| Compound | System | Method | Remark | Result |
|---|---|---|---|---|
| low quartz (SiO2) | interstitial Si (Si_i), total magnetic moment 1 μB for q = +3 and 0 μB for q = +2 | DD-r²SCAN | one charge is never the lowest (negative U); an unsure charge correction | mass-weighted displacement ΔQ between the charge states (+3/+2) 3.85 amu^½ Å; largest displacement of an atom between the charge states (+3/+2) 0.28 Å |
| amorphous mixed oxide of indium, gallium and zinc in the atomic proportions 1:3:2 | O atom (bonded to 3 Ga; to 3 Ga and 1 Zn without the defect; 3.66 Å from the defect) at an O vacancy (charge +2; the missing O was bonded to 3 Ga; nearest metals Ga at 1.7 Å, Ga at 1.9 Å, Zn at 3.1 Å, Zn at 3.3 Å and Ga at 3.4 Å) | DFT-r2SCAN | such values missed their lab check; a learned potential made the glass; includes a lasting rearrangement of the glass | quadrupole coupling C_Q of ¹⁷O 3.80 MHz; field-gradient asymmetry η 0.82 |
| amorphous mixed oxide of indium, gallium and zinc in the atomic proportions 2:1:2 | O atom (bonded to 3 In and 1 Zn; 3.51 Å from the defect) at interstitial H (charge -1; as a hydroxyl; nearest metals Zn at 2.3 Å, Zn at 2.4 Å, In at 2.5 Å, In at 2.7 Å and In at 3.3 Å) | LAK on r²SCAN geometries | such values missed their lab check; a learned potential made the glass; metals trap two of the electrons, and in HSE06 such forms are almost never as stable as charge +1; includes a lasting rearrangement of the glass | quadrupole coupling C_Q of ¹⁷O -2.63 MHz |
| CH3N(CH2)CH2C(CH3)(O)O(ads) → CH3N(CH2)CH2(ads) + CH3C(O)O(ads) on Cu(111) | - | RPBE//rev-vdW-DF2 | - | activation barrier from the adsorbed reactant 0.33 eV |